NiAl (CsCl structure) Σ3 (112)[1-10] STGB containing W substituted for Ni, number of solute atoms per unit GB area = 1.24 nm⁻²
functional: r²SCAN
remark: not checked against measurements
ΔE_seg, most stable site, referenced to the like site in bulk NiAl (negative for binding): -0.59 eV